Compound & Symmetry & System & Method & Remark & Result \\
\hline
hexagonal BaTlSb (barium thallium antimonide) & P6_3mc & - & PBEsol & - & stiffness matrix element C13 24.56 GPa; stiffness matrix element C33 51.52 GPa; stiffness matrix element C44 23.19 GPa; isotropic Poisson ratio (VRH) 0.273; aggregate compressional wave velocity VP 2.757 km s⁻¹; shear sound speed (polycrystalline) 1.540 km s⁻¹ \\
Rb3Li2I5 & Immm & (010) surface, 12.2 Å film & HSE06 & - & specific surface energy 0.07 J/m^2 \\
cubic NiAg7Al8 intermetallic & Pm-3m & - & HSE06 & doubtful: the cell and its end members may not have kept one structure & ΔE_mix vs. Pm-3m NiAl and Pm-3m AgAl 8.154 meV/atom \\
MoPtNi4 & F-43m & neutral Ni vacancy, 24-atom cell & MS0 & - & density of electronic states g(E) within roughly 0.4 eV on either side of the Fermi level 0.909 states/eV per atom \\
tetragonal SiSn & I-4m2 & - & r2SCAN & - & lattice parameter along the a axis 4.233 Å; unit cell dimension c 30.22 Å \\
tetragonal HfTa2Si2 (hafnium tantalum silicide) & P4/mbm & - & HSE06 & - & ΔHf -0.75 eV per atom \\
orthorhombic Ti3WSi8 (titanium tungsten silicide) & C222 & - & SCAN & - & density of electronic states g(E) within roughly 0.4 eV on either side of the Fermi level 0.325 states/eV per atom \\
SrRh2Ga2 & Fddd & (010) surface, 5.2 Å film & PBEsol & - & work function φ 3.93 eV \\
monoclinic rubidium copper trichloride & C2/c & - & PBEsol & - & largest single-site spin moment (m_max) 0.506 Bohr magnetons \\
TaMnB4 & P6/mmm & neutral B-on-Mn antisite, 48-atom cell & TM & doubtful & net spin magnetic moment per cell 1.517 Bohr magnetons \\
tetragonal SnCdNaKS4 (100) surface & I-4 & 13.9 Å thick layer & PET-OMat-S+D3(BJ) (machine-learned potential) & - & specific surface energy 0.42 J/m^2 \\
monoclinic TiSn7O16 (titanium tin oxide) & C2 & - & rigid-ion Morse (force field) & - & atomic volume 11.7 Å³/atom \\